| Compound | Symmetry | Functional | Single-crystal elastic constant C33 [GPa] | Single-crystal elastic constant C44 [GPa] | Highest zone-center phonon frequency of the computed cell [cm-1] | Isotropic Poisson ratio (VRH) |
|---|---|---|---|---|---|---|
| MoTeSe | R3m | DFT (LDA) | 47.43 | 20.92 | 321.8 | 0.216 |